DFT results

Within r²SCAN+rVV10, Sc-substituted m-phase Hf0.5Zr0.5O2 (P21/c) with a Sc cation fraction of 18.8% and a compensating O-vacancy fraction of 4.69% (stress-free, one quasi-random Hf13Zr13Sc6O61 cell) is found to have an average Bader charge of Sc of 2.11 e, an average Bader charge of Hf of 2.71 e, an average Bader charge of Zr of 2.67 e and an average Bader charge of O of -1.35 e.
the gas-phase dissociative electron attachment e⁻ + Hf(SMe)4 → Hf(SMe)3⁻ + SMe was studied in B2GP-PLYP-D3(BJ)//ωB97X-D3(BJ) (remark: not checked against measurements; a ground state's spin is unsure), where its thermochemical threshold at 0 K equals 3.39 eV.
Within r²SCAN + T-matrix and Boltzmann transport, an As_Al center in corundum (alumina) (neutral, 1e20 defects/cm³, averaged over directions) (remark: this method missed its lab check) is found to have a κ_lat at 300 K with the defects modeled as pure mass disorder of 33.8 W m⁻¹ K⁻¹ and a lattice thermal conductivity κ_L at 300 K including only the force-constant perturbation of the defect of 33.4 W m⁻¹ K⁻¹.
Within ωB97M-V/SMD//B3LYP-D4, the third intermediate in the aqueous cleavage of the Si-O bond of SiF3-OSi(CH3)3 (a cluster model of a silylated oxide or low-k film) by HF with H3O⁺ (3 further explicit waters, etchant at 1 mol/L, its parts already together, associative path; at this point: adduct) is found to have a Wiberg bond order between the central Si and the leaving O of 0.43, an intrinsic atomic orbital partial charge on the central silicon atom of 2.00 e and an IAO charge q(O) of the leaving atom of -0.81 e.
Within DFT-LDA, Ga-substituted m-phase ZrO2 (P21/c) with a Ga cation fraction of 6.25% and a compensating O-vacancy fraction of 1.56% (clamped to the polar phase's (111) plane at +3% biaxial strain, in its own lowest orientation, one quasi-random Zr30Ga2O63 cell) (remark: not checked against measurements) is found to have an average clamped static dielectric constant of 22.1, an out-of-plane static permittivity at fixed strain, long axis about 55° and twofold axis about 55° from the film normal, with the normal inside the obtuse monoclinic angle of 21.8, an average ion-clamped dielectric constant ε_∞ of 5.37, a smallest principal static relative permittivity, strain-clamped of 19.4, an intermediate principal static dielectric constant (strain-clamped) of 21.7 and a maximum principal value of the clamped static dielectric tensor (constant strain) of 25.2.
Within r²SCAN, an O atom (bonded to 1 In, 1 Ga and 2 Zn; 3.32 Å from the defect) at an O vacancy holding one H (charge -1; as H on metal; the missing O was bonded to 1 In, 1 Ga and 1 Zn; nearest metals Ga at 1.8 Å, Zn at 2.1 Å, In at 2.6 Å, Zn at 2.7 Å and Zn at 3.3 Å) in InGaZnO4 with an amorphous structure (remark: not checked against measurements; a learned potential made the glass; it may ionize in a larger cell; metals trap two of the electrons, and in HSE06 such forms are almost never as stable as charge +1; includes a lasting rearrangement of the glass; without the cell's charged background, about 0.2 eV higher per unit of positive charge; with the core hole its sign may differ) is found to have an initial-state O 1s core-level binding energy shift relative to the O average in the defect-free film of 0.09 eV and an initial-state oxygen 1s core-electron binding energy minus that of the same atom without the defect of 0.30 eV.
Within GGA-PBEsol, Au on Ir's site at the 1/2⟨110⟩ edge dislocation in Ir (Fm-3m) (Burgers vector 1/2⟨110⟩, line along ⟨112⟩, glide plane (111), one defect per 9.4 Å of line) is found to have a shortest interatomic distance to Au in the bulk crystal of 2.75 Å and a Löwdin charge of Au in the bulk of 0.54 e.
the intermediate in the aqueous cleavage of the Si-N bond of SiH(OH)2-NHSiH3 (a cluster model of silicon nitride) by HF with H3O⁺ (3 further explicit waters, etchant at 1 mol/L, its parts already together, associative path; at this point: adduct) was studied in B3LYP-D4/C-PCM, where its Si–N distance to the leaving group equals 2.013 Å, its new Si–F bond length equals 1.702 Å and its entering group–reaction centre–leaving group bond angle equals 180 degrees.
Within RPBE on r²SCAN geometries, the recoil ejection of SiH from the surface of pristine Si(100) in the p(2×2) buckled-dimer reconstruction after an uptake of 3.4 H atoms nm⁻² (kick along the outward normal to the group SiH as a whole, which has 3 Si-Si bonds to the surface and whose Si lies 1.39 Å below the highest atom, 1.18 nm² cell at 0 K) (remark: the same calculation in r2SCAN missed its lab check on differences between elements' cohesive energies) is found to have an unrelaxed removal energy of neutral SiH (all atoms fixed) of 6.24 eV.
Within r²SCAN+rVV10, an m-ZrO2 (001) slab in vacuum (P21/c, 6 cation layers) (with 3 H2O taken up on each face per 27 Å² cell) (remark: not checked against measurements; some molecules are loosely bound and turn easily; sensitive to the arrangement of H) is found to have an effective coordination number CN_eff for cation plane 1, starting from the termination with the higher vacuum level of 6.6, an effective coordination number CN_eff for cation plane 2, starting from the termination with the higher vacuum level of 6.7, an effective coordination number CN_eff for cation plane 3, starting from the termination with the higher vacuum level of 6.7, an effective coordination number CN_eff for cation plane 4, starting from the termination with the higher vacuum level of 6.8, an effective coordination number CN_eff for cation plane 5, starting from the termination with the higher vacuum level of 6.7 and an effective coordination number CN_eff for cation plane 6, starting from the termination with the higher vacuum level of 7.1.
Within a collision-limit estimate on ωB97M(2)//PBE0-D3(BJ) with Lindemann falloff, the gas-phase reaction ScCl3 → ScCl2 + Cl (remark: not checked against measurements) is found to have a log₁₀ k_ub (s⁻¹), upper bound at T = 300 °C and p(N2) = 100 Pa of -30.8.
Within r²SCAN+rVV10, the reaction HfCpCl3 → Hf(C5H5)Cl2* + Cl* (HfCpCl3 = trichloro(cyclopentadienyl)hafnium) on amorphous HfO2 surface bearing 6.7 OH groups per nm² (1.19 nm² cell) (remark: not checked against measurements; one patch of a glass that a learned potential made) is found to have an E(adsorbed products) − E(separated reactants) of -2.12 eV.
electron-impact cracking of C(OH)2 gas to C(OH)⁺ + OH + 2e⁻ was studied in r²SCAN-D4//ωB97X-D3(BJ) (remark: not checked against measurements), where its thermochemical threshold at 0 K equals 12.76 eV.
non-polar orthorhombic (Pbcn) Hf0.5Zr0.5O2 with Sc on 12.5% of the cation sites and Ta on 12.5% of the cation sites (stress-free, one quasi-random Hf12Zr12Sc4Ta4O64 cell) was studied in GGA-PBEsol (remark: not checked against measurements), where its smallest pseudocubic lattice constant equals 4.900 Å, its intermediate pseudocubic lattice parameter equals 5.187 Å and its longest pseudocubic lattice constant equals 5.699 Å.
Within r²SCAN+rVV10//rev-vdW-DF2, cyclo[CH2CH2CH2CH2CHCH] adsorbed on W(110) (remark: the same calculation in rev-vdW-DF2 missed its lab check on binding energies) is found to have an adsorption free energy in the harmonic approximation at 200 °C and 10 Pa of -0.98 eV, an adsorption free energy in the harmonic approximation at 300 °C and 10 Pa of -0.70 eV and an adsorption free energy in the harmonic approximation at 400 °C and 10 Pa of -0.43 eV.
the gas-phase reaction Al(iBu)Cl2 → AlHCl2 + Me2C=CH2 was studied in PBE0-D3(BJ), where its magnitude of the imaginary frequency at the transition state equals 652 cm-1, its length of the C-H bond being cleaved at the first-order saddle point equals 1.732 Å, its length of the Al-C bond being cleaved at the first-order saddle point equals 2.044 Å and its forming Al-H bond length in the transition state equals 1.654 Å.
F migration by the interstitial mechanism in WN (Pm-3m) (at rest F takes a site of N and pushes that atom out) was studied in r²SCAN (remark: not checked against measurements; the lowest interstitial has a host atom off its site, which may take a high barrier to reach; in the undisturbed crystal it would dissolve less, bind to vacancies much more strongly and perhaps move faster; a lower path may have been missed; reaching this path from the most stable site may cost more), where its E_m (3D diffusion, without ZPE) equals 4.68 eV and its activation barrier for 3D migration including zero-point vibrational energy equals 4.71 eV.
An O atom (bonded to 2 In and 2 Zn; 3.33 Å from the defect) at an O vacancy holding one H (charge -1; as H on metal; the missing O was bonded to 4 Zn; nearest metals Zn at 1.3 Å, Zn at 1.7 Å, Zn at 1.7 Å, Zn at 2.8 Å and In at 3.3 Å) in indium zinc oxide (amorphous, 1 In per 3 Zn) was studied in HSE06 on r²SCAN geometries (remark: such values missed their lab check; a learned potential made the glass; it may ionize in a larger cell; metals trap two of the electrons, and in HSE06 such forms are almost never as stable as charge +1; includes a lasting rearrangement of the glass), where its ¹⁷O QCC (C_Q) equals 2.16 MHz.
the reaction Mo(NH2)(CO)2* → Mo(NH2)(CO)* + CO* on Mo/N-terminated β-Mo2N(001) was studied in r²SCAN+rVV10//rev-vdW-DF2 (remark: this method puts whole depositions too far uphill; the surface itself rearranges), where its reaction energy at infinite separation of the adsorbed species equals 0.49 eV.
Within r²SCAN+rVV10//rev-vdW-DF2, CH2CCHC(CH2)OH adsorbed on Si-terminated PtSi(011) (axes b < a < c) (remark: the same calculation in rev-vdW-DF2 missed its lab check) is found to have an E_ad (negative = bound) of -3.46 eV and an E_f [CH4(g)/H2O(g)/H2(g) reference] of 5.16 eV.
The recoil ejection of Si(OH)2 from the surface of α-quartz SiO2(0001) with 9.7 geminal silanols per nm² (kick along the outward normal to the group Si(OH)2 as a whole, which has 2 Si-O bonds to the surface and whose Si lies 1.00 Å below the highest atom, 1.44 nm² cell at 0 K, one trajectory after a recoil of 17.04 eV) was studied in r²SCAN molecular dynamics (remark: may be off, as the trajectory didn't conserve energy well), where its upward displacement of the Si(OH)2 after 7.45 fs equals 0.530 Å, its upward displacement of the Si(OH)2 after 16.48 fs equals 1.07 Å, its upward displacement of the Si(OH)2 after 26.6 fs equals 1.54 Å, its upward displacement of the Si(OH)2 after 42.45 fs equals 2.01 Å, its upward displacement of the Si(OH)2 after 72.28 fs equals 2.51 Å and its upward displacement of the Si(OH)2 after 119.58 fs equals 3.01 Å.
Within r²SCAN+rVV10, HI adsorbed on the clean NiAl(110) surface (coverage 1.08 per nm², intact) (remark: at best metastable, as a reacted form is lower in r2SCAN+rVV10) is found to have an adsorbate charge state from Bader charge analysis (net charge, electron gain negative) of -0.18 e and a Φ(with adsorbate) − Φ(without adsorbate) of 0.38 eV.
the sublimation Al2(C2H6NO)2(Et)4(s) → Al2(C2H6NO)2(Et)4(g) (C2H6NO has SMILES NCC[O-]) (molecular crystal, space group P21/c, 2 formula units per primitive cell) was studied in r²SCAN+rVV10//rev-vdW-DF2 (remark: the same calculation in rev-vdW-DF2 missed its lab check on differences between like compounds), where its static energy of sublimation ΔE_sub, phonons and molecular vibrations excluded equals 162.4 kJ/mol and its ΔH_subl at T = 298 K equals 157.8 kJ/mol.
Within r²SCAN+rVV10, the reaction Hf(NEtMe)4 → Hf(NEtMe)3* + NEtMe* (Hf(NEtMe)4 = tetrakis(ethylmethylamido)hafnium) on clean (0001) facet of Ru (1.01 nm² cell) (remark: crowded by its periodic images) is found to have a partial charge of the reacting Ru atom at the transition state from Bader analysis of -0.12 e, a partial charge of the reacting Hf atom at the transition state from Bader analysis of 2.22 e and a partial charge of the reacting N atom at the transition state from Bader analysis of -1.13 e.
A Zn atom (bonded to 4 O; 3.09 Å from the defect) at an O vacancy holding two H (charge +2; as one H on metal and a hydroxyl; the missing O was bonded to 3 In; nearest metals In at 2.0 Å, In at 2.2 Å, In at 2.2 Å, Ga at 3.0 Å and Zn at 3.1 Å) in In-Ga-Zn oxide (amorphous, 4:2:3 metal atomic ratio) was studied in HSE06 on r²SCAN geometries (remark: such values missed their lab check; a learned potential made the glass), where its QCC C_Q for Zn-67 equals 21.3 MHz.
Within RPBE + Boltzmann transport, NbAu2 (P6/mmm) (remark: the same calculation in r2SCAN missed its lab check; the lattice has imaginary phonons at 295 K in one or more functionals) is found to have an electron mean free path in the a direction at 295 K, as the ρλ product over the electron-phonon resistivity of 9.77 nm, a λ_c at 295 K, electron mean free path from (ρλ)_c/ρ_ph,c of 6.02 nm, a λ_e along a (current-weighted, T = 295 K) of 10.4 nm and a current-weighted average electronic mean free path in the c direction at 295 K of 7.40 nm.
HfO2 (Pca2₁) doped with Ce at 6.25% of the cation sublattice ((111) film at +3% biaxial strain, one quasi-random Hf30Ce2O64 cell, uniform polarization reversal through the tetragonal structure) was studied in GGA-PBEsol (remark: the same calculation in r2SCAN+rVV10 missed its lab check; the tetragonal structure is distorted; real films switch at far lower fields), where its intrinsic E_c from the steepest slope of the path (forward) equals 6.7 MV/cm and its theoretical intrinsic coercivity from the steepest slope of the polarization-reversal path, backward equals 23.6 MV/cm.
polar orthorhombic (Pca21) Hf0.5Zr0.5O2 ((111) film at 0% biaxial strain, one quasi-random Hf16Zr16O64 cell) was studied in r²SCAN+rVV10, where its cell volume per cation equals 33.50 Å3, its average polar anion displacement relative to the fluorite structure equals 0.288 Å and its mean in-plane stress (tensile positive) equals 0.1 GPa.
Within RPBE on rescaled rev-vdW-DF2 geometries, atomic F on the Al/Rh-terminated RhAl(110) surface (1.3 F atoms/nm², most stable site) (remark: the same calculation in rev-vdW-DF2 missed its lab check on pure metals; has an imaginary mode, so a lower structure may lie near) is found to have an adsorption energy (F taken from gaseous HF minus ½ H2, negative if exothermic) of -0.74 eV.
(cyclopentadienyl)tris(dimethylamido)hafnium adsorbed on a full inhibitor layer of 1-hexyne (bound by BuCCH → C6H9* + ½ H2; 6.1 per nm²), less one molecule per cell, on clean (111) facet of Cu (1.48 nm² cell) was studied in r²SCAN+rVV10 (remark: not checked against measurements), where its molecular adsorption energy (negative if bound) equals -0.66 eV.
The silicon recoil atom in ordered Si0.5Ge0.5 (F-43m) (bonded to 4 Ge, 144-atom cell at 0 K, kicked along [0.34 0.92 -1], 49° from pointing at a bonded neighbour, on a line that passes 1.0 Å from the Si atom 3.8 Å ahead, one trajectory after a recoil of 10.9 eV) was studied in r²SCAN molecular dynamics, where its elapsed time t at peak PE equals 157.0 fs, its distance between the recoiling atom and its original site at the time of maximum PE equals 4.85 Å, its d_min(Ge–Ge) reached in the cell equals 2.81 Å, its d_min(Ge–Si) reached in the cell equals 1.98 Å and its d_min(Si–Si) reached in the cell equals 2.32 Å.
the formation of CH3C(CH3)N* and CH3* from (CH3)3CN* on (10-11)-oriented hexagonal MoSi2 with a terminating Si layer was studied in rev-vdW-DF2 (remark: this method missed its lab check), where its reaction barrier measured from the adsorbed reactant equals 2.04 eV.